Simulation summary

formula  space group  system  functional  remark  result
clean W(110)  -  reaction [C4H12NSi]* + Hf(NMe2)4 → NMe2* + [C4H12NSi]Hf(NMe2)3* (Hf(NMe2)4 = tetrakis(dimethylamido)hafnium) at a full inhibitor layer of bis(dimethylamino)dimethylsilane (bound by SiMe2(NMe2)2 → SiC4H12N* + C2H6N*; 1.3 per nm²), 1.48 nm² of surface per supercell  optB88-vdW//r2SCAN+rVV10  not checked against measurements; from a constrained structure, not a true saddle  transition-state energy (relative to the separated reactants) 2.29 eV; activation barrier (from the adsorbed state) 3.22 eV
amorphous Si₃N₄ film surface with NH₂ and NH site densities of 4.3 and 4.3 nm⁻², respectively  -  reaction [C6H4N3]* + MoO2Cl2 → Cl* + [C6H4N3]MoO2Cl at a full inhibitor layer of benzotriazole (bound by benzotriazole + NH2* → C6H4N3* + NH3; 3.4 per nm²), less one molecule per cell,, 1.16 nm² slab cell, gas phase at 10 Pa  transition-state theory on r2SCAN+rVV10  not checked against measurements; from a constrained structure, not a true saddle; its edge-sharing tetrahedra may be unusually reactive; one patch of a glass that a learned potential made; the slab has a lower form; with estimated vibrations  log10 of the net rate per site in s⁻¹, ignoring competing reactions (250 °C) -1.5; log10 of the net rate per site in s⁻¹, ignoring competing reactions (400 °C) -1.2; log10 of the net rate per site in s⁻¹, ignoring competing reactions (550 °C) -1.0
AlN(10-10) slab with a single H adsorbed on every top-layer N and a single NH₂ on every top-layer Al  -  band of the antisymmetric N-H stretch of NH2 bonded to Al and Hf (one mode per cell) at the reacting site after the step N-H* + HfCl4 → N-HfCl3* + HCl, computational cell 0.9 nm² in area  r2SCAN+rVV10  noisy force constants; the product may have lower forms  Cartesian force constant between the bond's two atoms (along the bond) 39.0 eV/Å²
bare NiSi(010), in the setting Pnma, whose b is the shortest axis  -  surface Si atom (bonded to 4 Ni and Si, and to C of the adsorbate; level with the adsorbate-free surface's top heavy atom) beside intact adsorbed COS, coverage 0.89 per nm²  r2SCAN+rVV10  the thin slab distorts; the surface is metastable, as it has a lower form  shortest bond length Si-Ni 2.25 Å; longest bond length Si-Ni 2.39 Å; bond length Si-Si 2.52 Å; bond length Si-C (to the adsorbate) 1.90 Å
pristine m-HfO₂(-111)  -  ordered monolayer of the thiol C6H6S (R-SH → RS* + H*, R = phenyl, H* on a surface anion), 4.58 × 10¹⁴ molecules/cm², 2 per cell  rev-vdW-DF2  this kind of calculation missed its lab check; protons moved, so the layer isn't quite the equation's product  monolayer thickness (from the uncoated surface's top atom to the molecules', not counting H) 5.1 Å
surface of amorphous Al₂O₃, initially clean, with HF adsorbed at an areal density of 5.4 nm⁻²  -  periodic surface cell, 1.11 nm² in area  r2SCAN+rVV10  a rebuilt layer, which a real surface needn't reach; one patch of a glass that a learned potential made; the slab may be too thin  highest occupied level of the slab's upper half (relative to vacuum) -6.47 eV; lowest unoccupied level of the slab's upper half (relative to vacuum) -2.04 eV
amorphous InGaZnO₄ quenched at 3 K/ps  -  O atom (neighbours Ga at 1.85 Å (which has 3 O), Ga at 1.93 Å (4 O), Ga at 1.94 Å (4 O); 3.0 Å from the defect) at an O vacancy (charge +1; the missing O was bonded to 1 In and 2 Ga; nearest metals Ga at 1.8 Å, Ga at 2.0 Å, In at 2.5 Å, In at 3.2 Å and Ga at 3.7 Å)  HSE06 on r2SCAN geometries  not checked against measurements; a learned potential made the glass; this form is never the stable one in HSE06  isotropic ¹⁷O hyperfine coupling -39.7 MHz; principal ¹⁷O hyperfine value (smallest in size) -29.8 MHz; principal ¹⁷O hyperfine value (middle in size) -30.3 MHz; principal ¹⁷O hyperfine value (largest in size) -59.0 MHz
a-In–Ga–Zn–O with cation ratio In:Ga:Zn = 1:1:2  -  O atom (neighbours Zn at 1.98 Å (which has 3 O), In at 2.08 Å (6 O), In at 2.16 Å (6 O); 3.37 Å from the defect) at an O vacancy (charge 0; the missing O was bonded to 1 In and 2 Zn; nearest metals In at 1.8 Å, Zn at 1.8 Å, Zn at 2.2 Å, Zn at 2.8 Å and In at 3.4 Å)  DFT (r2SCAN)  not checked against measurements; a learned potential made the glass; with the core hole its sign may differ  initial-state O 1s binding-energy shift (relative to its element's mean in the defect-free film) -0.63 eV; initial-state O 1s binding-energy shift (relative to the same atom without the defect) -0.47 eV
3C-SiC  F-43m  interstitial Mg, charge +2, no free-carrier scattering, 1e20 defects/cm³, 300 K, relaxation-time approximation  HSE06 (partly with r2SCAN force constants) + T-matrix and Boltzmann transport  the same calculation in r2SCAN missed its lab check on dopants that give free carriers; the defect's scattering is probably a little low; may not be converged in the phonon mesh  phonon frequency (below which 50% of the heat is carried) 3.3 THz; phonon mean free path (below which 50% of the heat is carried) 1100 nm
bixbyite indium oxide  Ia-3  carbon substituting for oxygen (C_O), -1 charge state with 1 unpaired e⁻, excluding scattering by free carriers  PBEsol (partly with r2SCAN force constants) + T-matrix and Boltzmann transport  the same calculation in r2SCAN missed its lab check on dopants that give free carriers; the defect's scattering is probably a little low; leaves out scattering by the defect's spin or reorientation; the change in the bonds probably reaches beyond the atoms calculated  lattice thermal conductivity at 300 K (1e17 defects/cm³) 12.8 W/(m K); lattice thermal conductivity at 300 K (1e18 defects/cm³) 12.8 W/(m K); lattice thermal conductivity at 300 K (1e19 defects/cm³) 12.6 W/(m K); lattice thermal conductivity at 300 K (1e20 defects/cm³) 11.4 W/(m K); lattice thermal conductivity at 300 K (1e21 defects/cm³) 7.50 W/(m K)
OH-terminated α-quartz SiO₂(0001) with 9.7 OH nm⁻² as geminal silanols  -  Ta atom (bonded to 5 Cl, and to O of the surface) of intact adsorbed TaCl5, surface coverage 0.70 nm⁻²  r2SCAN ΔSCF on r2SCAN+rVV10 geometries  not checked against measurements; less sure for a transition metal in a compound  core-level Ta 4f7/2 binding-energy shift (relative to Ta bonded to 5 Cl in gaseous TaCl5) -0.80 eV; initial-state part of the Ta 4f7/2 shift (relative to Ta bonded to 5 Cl in gaseous TaCl5) -0.04 eV; final-state (screening) part of the Ta 4f7/2 shift (relative to Ta bonded to 5 Cl in gaseous TaCl5) -0.76 eV
reaction RuCp2(g) + 5 N2H4(g) → Ru(s) + 10 HCN(g) + 10 H2(g)  -  -  CCSD(T) with measured sublimation enthalpies  -  reaction enthalpy at 298 K 6.24 eV